Simulation summary

A freestanding 0.67-nm-thick (101)-oriented thin film of Os₂Al₃ (space group I4/mmm) (11 atomic layers, both faces Al-terminated and cut 0.59 Å above the next Al layer, 300 K, current along [1-1-1]) was studied in PBEsol + non-self-consistent spin-orbit coupling on rescaled r²SCAN geometries (remark: not checked against measurements), where its Sharvin conductance per unit width with EF shifted by -0.2 eV equals 2.90 G₀/nm, its Sharvin conductance per unit width with EF shifted by -0.1 eV equals 3.12 G₀/nm, its Sharvin conductance per unit width with EF shifted by +0.1 eV equals 2.64 G₀/nm and its Sharvin conductance per unit width with EF shifted by +0.2 eV equals 2.10 G₀/nm.

Within PBEsol on rescaled r²SCAN geometries, a freestanding 0.74-nm-thick (100)-oriented thin film of Ni₂Si (space group Pnma) (18 atomic layers, both faces Ni-terminated and cut 0.63 Å above the next Ni layer, 300 K, current along [001]) (remark: not checked against measurements) is found to have a Sharvin conductance per unit width with EF shifted by -0.2 eV of 5.05 G₀/nm, a Sharvin conductance per unit width with EF shifted by -0.1 eV of 5.19 G₀/nm, a Sharvin conductance per unit width with EF shifted by +0.1 eV of 4.97 G₀/nm and a Sharvin conductance per unit width with EF shifted by +0.2 eV of 4.95 G₀/nm.

Within PBEsol on rescaled r²SCAN geometries, a freestanding 0.67-nm-thick (100)-oriented thin film of NbP (space group I4₁md) (4 atomic layers, with 2.6 O atoms/nm² adsorbed in an ordered layer on the top face, 300 K, current along [001]) (remark: not checked against measurements; functionals differ widely on its moments) is found to have a Sharvin conductance per unit width with EF shifted by -0.2 eV of 1.13 G₀/nm, a Sharvin conductance per unit width with EF shifted by -0.1 eV of 1.63 G₀/nm, a Sharvin conductance per unit width with EF shifted by +0.1 eV of 2.02 G₀/nm and a Sharvin conductance per unit width with EF shifted by +0.2 eV of 1.59 G₀/nm.

Within PBEsol on rescaled r²SCAN geometries, a freestanding 0.85-nm-thick (110)-oriented thin film of OsAl (space group Pm3̄m) (4 atomic layers, 300 K, current along [001]) (remark: not checked against measurements) is found to have a Sharvin conductance per unit width with EF shifted by -0.2 eV of 12.3 G₀/nm, a Sharvin conductance per unit width with EF shifted by -0.1 eV of 11.8 G₀/nm, a Sharvin conductance per unit width with EF shifted by +0.1 eV of 13.3 G₀/nm and a Sharvin conductance per unit width with EF shifted by +0.2 eV of 13.0 G₀/nm.

Within PBEsol on rescaled r²SCAN geometries, a freestanding 0.8-nm-thick (100)-oriented thin film of CuAl₂ (space group I4/mcm) (8 atomic layers, both faces Al-terminated and cut 1.09 Å above the next Al layer, with 3.5 Cl atoms/nm² adsorbed in an ordered layer on the top face, 300 K, current along [001]) (remark: not checked against measurements) is found to have a ballistic conductance normalised to width of 8.36 G₀/nm, a ballistic conductance per unit area of 0.809 ×10¹⁵ S/m², a ballistic conductance per area normalized to the bulk value of 0.707, a conductivity relative to bulk at the same constant relaxation time of 0.559 and a ballistic conductance normalized to the clean-film value in the same crystallographic direction of 0.948.

A freestanding 1.19-nm-thick (101)-oriented thin film of MoSi₂ (space group I4/mmm) (12 atomic layers, both faces Si-terminated and cut 0.99 Å above the next Mo layer, with 7.4 O atoms/nm² adsorbed in an ordered layer on the top face, 300 K, current along [010]) was studied in RPBE on rescaled r²SCAN geometries (remark: not checked against measurements), where its ballistic conductance normalised to width equals 6.94 G₀/nm, its ballistic conductance per unit area equals 0.449 ×10¹⁵ S/m², its ballistic conductance per area normalized to the bulk value equals 4.03, its conductivity relative to bulk at the same constant relaxation time equals 2.23 and its ballistic conductance normalized to the clean-film value in the same crystallographic direction equals 0.925.

Within RPBE on rescaled r²SCAN geometries, a freestanding 1.89-nm-thick (110)-oriented thin film of HfSi₂ (space group Cmcm) (32 atomic layers, both faces Si-terminated and cut 0.38 Å above the next Si layer, 300 K, current along [1-10]) (remark: not checked against measurements) is found to have a ballistic conductance normalised to width of 4.23 G₀/nm, a ballistic conductance per unit area of 0.172 ×10¹⁵ S/m², a ballistic conductance per area normalized to the bulk value of 0.686 and a conductivity relative to bulk at the same constant relaxation time of 0.415.

A free-standing 1.2 nm thick (10-10) film of Al3Ir (space group P63/mmc) (10 atomic layers, both faces Al-terminated, 300 K, current along [0001]) was studied in RPBE on rescaled r²SCAN geometries (remark: not checked against measurements; partly reconstructed from the ideal cut), where its Sharvin conductance per unit width with EF shifted by -0.2 eV equals 3.11 G₀/nm, its Sharvin conductance per unit width with EF shifted by -0.1 eV equals 2.70 G₀/nm, its Sharvin conductance per unit width with EF shifted by +0.1 eV equals 3.45 G₀/nm and its Sharvin conductance per unit width with EF shifted by +0.2 eV equals 3.62 G₀/nm.